DFT results

InP, Pt-for-In substitution by DD-RSH-CAM => closest platinum–phosphorus distance, charge state -2 2.34 Å, displacement of Pt from the lattice site in charge state -2 0.03 Å